Compound	Case	Theory	Remark	Core-level Rh 3d5/2 binding energy (from the Fermi level, calibrated to one measured line) [eV]	Core-level Rh 3d5/2 binding-energy shift (relative to the substrate's own line) [eV]	Initial-state part of the Rh 3d5/2 shift (relative to the substrate's own line) [eV]	Final-state (screening) part of the Rh 3d5/2 shift (relative to the substrate's own line) [eV]
uncovered (111) face of rhodium	surface Rh atom (bonded to H and 9 Rh, and to C and Co of the adsorbate; 0.1 Å above the adsorbate-free surface's top heavy atom) beside reacted dicobalt hexacarbonyl tert-butylacetylene (split into C10H10Co2O4 (on Rh) and 2 × CO (on Rh)), adsorbed at an areal density of 1.01/nm²	r2SCAN ΔSCF on r2SCAN+rVV10 geometries	its lab check passed, but had no case like this; other products may be lower	307.08	-0.14	-0.31	0.17